Calculated properties

Q: What does PET-OMat-S (machine-learned potential) give for a neutral Mg vacancy (11-fold site) in Mg8ScPt6 [R-3] (30-atom cell, from the pure elements)?
A: The defect formation energy is 2.1 eV.

Task: estimate the DFT (r2SCAN) result for a neutral Sr vacancy (site 3 of 3) in Sr5Bi3O [Fmmm] (36-atom cell).
Answer: density of states within about 0.4 eV of the Fermi level 0.199 states/eV per atom